DFT results

Compound & Space group & Case & experiment & Method & Calculated smallest direct gap [eV] \\
\hline
Ge2Si & I-4m2 & +1% biaxial strain in the (001) plane & - & HSE06@PBE & 0.864 \\
CaSnO$_{3}$ (calcium stannate) & No. 38 & - & - & PBE0@PBE & 5.007 \\
ScLaSi$_{2}$O$_{7}$ & No. 5 & - & - & PBEsol & 4.732 \\
AlGaN$_{2}$ & No. 187 & - & - & GW (G₀W₀@PBEsol) & 2.898 \\
Zr$_{2}$Al$_{2}$O$_{7}$ & No. 12 & at 8 GPa & - & HSE06@PBE & 5.410 \\
SnSiC$_{2}$ & No. 156 & - & - & GW (G₀W₀@PBE) & 2.577 \\
Sc$_{4}$GeO$_{8}$ & No. 12 & - & - & PBEsol & 3.563 \\
Cd$_{3}$Mg$_{5}$S$_{8}$ & No. 81 & +1% uniaxial strain along [100] & - & PBEsol & 2.344 \\
BiSb$_{3}$Se$_{4}$Te$_{2}$ & No. 6 & +2.4% biaxial strain in the (001) plane & - & HSE06@PBE & 0.558 \\
Zn$_{5}$Mg$_{3}$O$_{8}$ & No. 156 & P3m1 order with 12% unlike pairs & - & PBE+D3(BJ) & 1.196 \\
Ge$_{2}$N$_{2}$O & No. 36 & -2.4% biaxial strain in the (100) plane & - & HSE06@PBE & 4.318 \\
BiSb3SeTe5 & Cm & -3% biaxial strain in the (001) plane & - & HSE03 & 0.468 \\
Pb$_{3}$Cd$_{3}$S$_{5}$Se & No. 156 & - & - & HSE06@PBE & 1.502 \\
Ag3TaSe2Te2 & Cmm2 & - & - & PBE+SOC & 1.692 \\
La2CdS4 & I-42d & - & La2CdS4 (Th3P4 type, I-43d): band gap = 2.6 eV & revPBE+D3(BJ) & 1.855 \\
tetragonal ordered Ba$_{0.5}$Ca$_{0.5}$SnO$_3$ & P4/mmm & - & - & LAK & 2.486 \\